According to r2SCAN, As2 Ga3 In1 Sb2 (Amm2, orthorhombic) (+3% biaxial strain in the (010) plane) has a mean atomic volume of 28.4 Å³ per atom.

At the PBEsol level, a sheet of As2Te3 (+0.75% uniaxial strain along a shortest lattice vector) (remark: without LO-TO splitting) shows a highest optical phonon frequency at Γ of 209 cm⁻¹.